DFT results

| Formula | Space group | Theory | Result |
|---|---|---|---|
| hexagonal FrSnSb | No. 186 | r2SCAN+rVV10 shifted to the HSE06 gap | static refractive index n(0) 3.44; ε_∞ 11.8; real refractive index (589 nm) 3.74; double refraction at long wavelengths 0.148; birefringence (λ = 589 nm) 0.906; energy at which direct absorption first reaches 1 per micrometre 0.51 eV |
| rhombohedral CaAu8Bi3 | No. 160 | r2SCAN | formation energy from the elements -0.20 eV atom⁻¹ |
| triclinic CuZrF6 (copper(II) hexafluorozirconate) | No. 2 | r2SCAN | bulk modulus B 14 GPa |
| La4PdIn12 | Im-3m | r2SCAN | La 5d PDOS at E_F (states/eV/La atom) 0.31; La 4f PDOS at E_F (states/eV/La atom) 0.077; Pd 4d PDOS at E_F (states/eV/Pd atom) 0.086; In 5s PDOS at E_F (states/eV/In atom) 0.051; In 5p PDOS at E_F (states/eV/In atom) 0.15 |
| trigonal La6CoSn2S14 | No. 143 | r2SCAN | n-type DOS effective mass 10 m_e; effective density of states in the conduction band at room temperature 8.4e+20 per cm³; splitting between the lowest CB and the next like-spin CB 0.60 eV; spin splitting between the conduction band edges 0.87 eV; hole mass 4.6 m_e; hole density-of-states effective mass 6.2 m_e |
| tetragonal Ag2MnSnS4 | No. 121 | r2SCAN | shortest Sn–S bond length 2.42 Å; shortest Mn–S bond length 2.43 Å; shortest Ag–S bond length 2.55 Å |
| monoclinic Lu15ScO24 | No. 5 | r2SCAN | elastic stiffness constant C46 -0.2 GPa |
| tetragonal La2Pd4Ga3Bi | No. 115 | r2SCAN | unscreened plasma energy of the conduction electrons 3.95 eV; minimum principal-axis bare plasma energy ħω_p,min 2.12 eV; ħω of the lowest plasmon 12.51 eV; −Re(ε)/Im(ε) at a wavelength of 633 nm 0.67; solar absorptance at zero transmittance 37 %; visible light transmittance of a 10 nm film 37 % |
| CaLa2HfAs4 | P2/m | r2SCAN+rVV10 | volume 25.6 Å3/atom |
| Nb2CrFe | Fm-3m | r2SCAN | modulus of elasticity in shear 82.1 GPa; Young modulus 216 GPa; Poisson's ratio ν 0.32; ρ 8.42 g/cm3; K 198 GPa; A_U 0.57 |
| rhombohedral Ga2Al3 | No. 166 | r2SCAN | volume 16.4 Å3/atom |
| trigonal NiAuBi2 | No. 164 | r2SCAN | elastic stiffness constant C11 125 GPa; elastic stiffness constant C12 74.3 GPa; elastic stiffness constant C13 67.8 GPa; elastic stiffness constant C33 134 GPa; elastic stiffness constant C44 28.5 GPa; elastic stiffness constant C14 9.8 GPa |